Computed values

Formula	Space group	System	Theory	Result
monoclinic AuPO₄ (gold(III) phosphate)	#15	calculated at 300 K	r2SCAN	lattice thermal conductivity along the a axis 17 W/(m K); κ_lat (b axis) 5.5 W/(m K); lattice thermal conductivity along the c axis 14 W/(m K)
trigonal Ba₂MgH₆	#164	free holes	HSE06 with spin–orbit coupling	maximum power factor divided by relaxation time at 300 K 26 ×10¹⁰ W/(m K² s); maximum power factor divided by relaxation time at 600 K 48 ×10¹⁰ W/(m K² s); maximum power factor divided by relaxation time at 900 K 67 ×10¹⁰ W/(m K² s)